Sr8As3PBr4 (R-3m, no. 166) | r2SCAN+rVV10 | cell volume per atom 32 Å^3/atom
BaSrAgGe3 (Fmmm, no. 69) | DFT (r2SCAN) | D(EF) 0.14 per eV per atom
Cs6ScS4 (P63mc) | r2SCAN+rVV10 | cell volume per atom 39 Å^3/atom
Ni3Ir2Zn2 (C2/m) | DFT (r2SCAN) | G 79.0 GPa | modulus of elasticity 210 GPa | ν 0.33 | D_calc 13.2 g/cm3 | bulk modulus under hydrostatic loading 202 GPa | universal elastic anisotropy (AU) 1.2